Calculated properties

When cubic Co₂AlSi₃ (Pn-3m) is calculated with r²SCAN, the ρ is 4.88 g/cm3, the formation energy with respect to competing phases is 40 meV atom⁻¹, the E_coh per atom is 4.87 eV per atom and the density of states at the Fermi energy is 0.37 per eV per atom.
When Cs5Y6CuSe12 (P321) is calculated with r2SCAN+rVV10, the ρ is 4.81 g/cm3, the formation energy with respect to competing phases is 21 meV atom⁻¹ and the E_coh per atom is 4.70 eV per atom.
When rhombohedral Bi₂Se₂S (R-3m) is calculated with rev-vdW-DF2, the ρ is 7.20 g/cm3 and the formation energy with respect to competing phases is -6 meV atom⁻¹.
We ran r²SCAN on monoclinic CoW₃N₆ (Cm) and found that its ρ is 10.87 g/cm3, its formation energy with respect to competing phases is 293 meV atom⁻¹, its E_coh per atom is 5.87 eV per atom and its density of states at the Fermi energy is 0.53 per eV per atom.
We ran r2SCAN+rVV10 on orthorhombic Li₂MgBr₄ (Cmmm) and found that its ρ is 3.69 g/cm3, its formation energy with respect to competing phases is -1 meV atom⁻¹ and its E_coh per atom is 3.30 eV per atom.
As measured, AgCN (R3m) has a density of 3950 kg/m³ (298 K). We ran r2SCAN+rVV10 on rhombohedral AgCN (R3m) and found that its ρ is 4.43 g/cm3, its formation energy with respect to competing phases is 507 meV atom⁻¹ and its E_coh per atom is 4.73 eV per atom.
We ran r²SCAN on orthorhombic Y₅AgCdBi (Fmmm) and found that its ρ is 6.45 g/cm3, its formation energy with respect to competing phases is 13 meV atom⁻¹, its E_coh per atom is 3.81 eV per atom and its density of states at the Fermi energy is 0.51 per eV per atom.
We ran r²SCAN on trigonal BaNb₈O₁₄ (P-3m1) and found that its ρ is 6.46 g/cm3, its formation energy with respect to competing phases is 63 meV atom⁻¹, its E_coh per atom is 6.77 eV per atom and its density of states at the Fermi energy is 0.30 per eV per atom.
We ran r²SCAN on triclinic Mo₇TeO₂₄ (P1) and found that its ρ is 4.75 g/cm3, its formation energy with respect to competing phases is 16 meV atom⁻¹ and its E_coh per atom is 5.34 eV per atom.
We ran PBEsol on monoclinic V₃WTe₂ (C2/m) and found that its ρ is 9.48 g/cm3, its formation energy with respect to competing phases is 171 meV atom⁻¹ and its density of states at the Fermi energy is 0.71 per eV per atom.
We ran r²SCAN on CsCu6O8 (Pmmm) and found that its ρ is 4.79 g/cm3, its formation energy with respect to competing phases is 26 meV atom⁻¹, its E_coh per atom is 3.91 eV per atom and its density of states at the Fermi energy is 0.22 per eV per atom.
When Ta4Co5Sb5 (I-4) is calculated with r²SCAN, the ρ is 10.66 g/cm3, the formation energy with respect to competing phases is -132 meV atom⁻¹ and the E_coh per atom is 5.18 eV per atom.